First-principles data

Mo3Ru on amorphous ZrO2 by r2SCAN (remark: a learned potential made the glass; this method failed a lab check: effective work function on HfO₂) => effective metal work function 4.109 eV
ZrSi₂(010) (Cmcm) on a SrTe(100) (Fm-3m) substrate by r2SCAN+rVV10 => shortest distance across the interface 3.00 Å, interfacial dipole 1.39 eV
Pd₂Si(10-10) (P-62m) on a Co₂MnSn(111) (Fm-3m) substrate by r2SCAN+rVV10 => work of separation (WoS) 4.04 J/m², shortest distance across the interface 2.29 Å, work function difference (Pd₂Si minus Co₂MnSn) 0.52 eV
CsH(100) (Fm-3m) with a HfSe₃(001) (P2₁/m) overlayer by r2SCAN+rVV10 with HSE06 band edges => ΔE_v (HfSe₃ relative to CsH) -0.08 eV, ΔE_c (HfSe₃ relative to CsH) -2.47 eV
Au(001) on Hf-ended SrHfO3(101) (orthorhombic perovskite structure) by r2SCAN+rVV10 with HSE06 band edges => electron Schottky barrier 3.00 eV
RuAl(100) (Pm-3m) on a Te(10-10) (P3₁21) substrate by r2SCAN+rVV10 (remark: this method failed a lab check: work of separation) => work of separation (WoS) 3.63 J/m²
CdSnP₂(110) (I-42d) on a ZnGeAs₂(110) (I-42d) substrate by r2SCAN+rVV10 => interfacial separation energy per unit area 1.71 J/m², minimum film–substrate interatomic distance 2.32 Å, interfacial dipole -0.06 eV
film of MgRu on amorphous HfO₂ by r2SCAN with HSE06 band edges (remark: a learned potential made the glass; doubtful) => hole Schottky barrier 4.518 eV